Calculated properties

crystal  symmetry  case  theory  remark  result
CuCo2S4  Fd-3m  Si substituting for Co, 25% Si  GGA-PBEsol  -  density of states within about 0.4 eV of the Fermi level 0.457 states/eV per atom
Cd3ZnTe3Se  Amm2, orthorhombic  -  GLLB-SC  -  hole mass (harmonic mean over directions) 0.215 m_e
CdCoF4(010)  Cmmm, orthorhombic  6.9 Å film  GGA-PBEsol  -  ionization potential 5.51 eV
Co3Pd2  I4/mmm, tetragonal  -  MEAM (force field)  -  elastic constant C44 148.4 GPa; Poisson's ratio (Hill average) 0.272; longitudinal speed of sound in a polycrystal 6.551 km/s; transverse speed of sound in a polycrystal 3.664 km/s; elastic Debye temperature 522.6 K
SnGeSeTe(11-20)  R3m, rhombohedral  8.4 Å film  GGA-PBEsol  -  electron affinity 4.10 eV
In2GaAlN4(11-20)  P3m1, trigonal  8.4 Å film  HSE06@PBE  -  calculated smallest direct gap 1.771 eV
In2Sb2Se3Te3  Imm2, orthorhombic  -  PET-OMat-S (machine-learned potential)  -  volume 29.3 Å³ per atom
Ge3Si3N8  P-6, hexagonal  -  optB88-vdW  -  calculated widest gap near the Fermi level 3.132 eV; calculated gap between filled and empty levels 3.132 eV
CoRuNi3Si10  Imm2  -  PET-OMat-S (machine-learned potential)  -  formation energy -0.39 eV per atom
KNaPd4O6  R3m, rhombohedral  -  MACE-MPA-0 (machine-learned potential)  -  formation energy -0.89 eV per atom
NbTa2VSe8  P-1  -  r²SCAN  not the ground state  formation energy -0.80 eV per atom
Bi2Sb2Se3Te3  Cm  neutral Se vacancy (site 2 of 3), 30-atom cell  DFT-LDA  -  calculated widest gap near the Fermi level 0.216 eV; calculated gap between filled and empty levels 0.216 eV
HfSiSe (hafnium silicon selenide)  P4/nmm, tetragonal  (100) face, 7.2 Å film  GGA-PBEsol  doubtful: the gap is so narrow that the bands may be crossed or inverted  calculated smallest direct gap 0.050 eV
TaWN2(100)  Imm2, orthorhombic  7.3 Å film  r²SCAN  -  surface energy 2.53 J/m²
WMoN2(11-20)  P3m1, trigonal  8.8 Å film  r²SCAN  -  density of states within about 0.2 eV of the Fermi level 0.522 states/eV per atom
PdNi2  P-3m1, trigonal  -  MEAM (force field)  -  volume 12.5 Å³ per atom